Simulation summary

We ran r²SCAN on an O atom (bonded to 2 Ga and 1 Zn; 1.91 Å from the defect) at interstitial H (charge +1; as a hydroxyl; nearest metals In at 2.6 Å, Ga at 2.7 Å, Zn at 2.7 Å, Zn at 2.8 Å and Ga at 3.0 Å) in amorphous-phase InGaZnO4 (remark: such values missed their lab check; a learned potential made the glass) and found that its electric quadrupole coupling constant C_Q of the O-17 nucleus is 4.33 MHz and its EFG asymmetry parameter η is 0.61.